Computed values

compound  space group  case  method  remark  energy relative to the R-3 order with 25% unlike pairs [meV/atom]
Cd1 O3 Sn1  R3c  R3 order with 100% unlike pairs  LDA  doubtful: it includes the strain energy of another functional's geometry  20.72
O3 Ti1 Zn1  R-3  R-3 order with 38% unlike pairs  PBEsol  -  28.86
Ge1 Ni1 O3  R32  R32 order with 75% unlike pairs  PET-OMat-S (machine-learned potential)  -  45.09